a-SiO2 terminated by OH at an areal density of 4.1 nm⁻², loss peak (mostly the bend of OH bonded to Si) in the infrared difference spectrum (after less before, reacting groups only, field normal to the surface, 20 cm-1 line width) of the step O-SiHCl2* + H2O → O-SiHCl(OH)* + HCl (earlier: SiHCl3 binds at O-H and loses Cl as HCl), 1.5 nm² cell by r²SCAN+rVV10 (remark: such values missed their lab check in r2SCAN+rVV10; one small patch, and a learned potential made the glass; the product may have lower forms) => harm. freq. 994 cm-1
SiHCl3* dissociation to SiCl3* and H* on C6H6-precovered (1.7 nm⁻²), Si-terminated C54-TiSi2(111), 1.82 nm² cell by harmonic transition-state theory on rev-vdW-DF2 (remark: this method missed its lab check on clean surfaces' barriers; an adsorbed state may be short-lived; no saddle, as the path falls straight to the products; may be too fast, as any rise to the separated fragments isn't counted) => log10 of the forward rate constant in s⁻¹ at 200 °C 12.5, log10 of the forward rate constant in s⁻¹ at 300 °C 12.4, log10 of the forward rate constant in s⁻¹ at 400 °C 12.4
clean Mo(110), band of the rock of CH3 bonded to Mo and Si (the 2nd highest in wavenumber of 3 such; 2 modes per cell) at the reacting site after the step SiHMe3 → SiMe3* + H*, 1.1 nm² cell by PBEsol (remark: not checked against measurements; the product may have lower forms) => I_IR per cell (E ⊥ surface) 0.4 km/mol
polar orthorhombic Hf0.5Zr0.5O2 with Ce substituting for 6.25% of the cations, clamped to the polar phase's (001) plane at +3% biaxial strain, in its own lowest orientation, one quasi-random Hf15Zr15Ce2O64 cell by r²SCAN+rVV10 (remark: not checked against measurements) => energy difference from the polar Pca2_1 film, E − E_film(Pca2_1) -21.0 meV per formula unit